With transition-state theory on ωB97M-V//r²SCAN+rVV10, we obtain for the reaction [C4H10O2Si]H* + Hf(NMe2)4 → [C4H10O2Si]Hf(NMe2)3* + HNMe2 (Hf(NMe2)4 = tetrakis(dimethylamido)hafnium) at a full inhibitor layer of butyltrihydroxysilane (bound by Si(nBu)(OH)3 + H* → SiC4H11O2* + H2O; 2.8 per nm²), less one molecule per cell, on amorphous SiO2 with 4.1 OH per nm² (1.45 nm² cell, gas at 10 Pa) (remark: not checked against measurements; from a constrained structure, not a true saddle; one patch of a glass that a learned potential made; the slab has a lower form; with estimated vibrations) a log10 of the surface reaction rate constant relative to the adsorbed state, k in s⁻¹, T = 250 °C of 11.8.

With transition-state theory on HSE06-D3(BJ)//r²SCAN+rVV10, we obtain for the reaction Ru(tmm)(CO)3 → Ru(tmm)(CO)2* + CO (Ru(tmm)(CO)3 = tricarbonyl(trimethylenemethane)ruthenium) at a full inhibitor layer of butylphosphonic acid (bound by BuPO3H2 + OH* → PC4H10O3* + H2O; 3.3 per nm²) on amorphous HfO₂ film surface with an areal OH density of 6.7/nm² (1.19 nm² cell, gas at 10 Pa) (remark: not checked against measurements; a higher saddle may lie on the way; an unconfirmed saddle; an upper limit; one patch of a glass that a learned potential made; with estimated vibrations) a log10 of the surface reaction rate constant relative to the adsorbed state, k in s⁻¹, T = 250 °C of -19.3.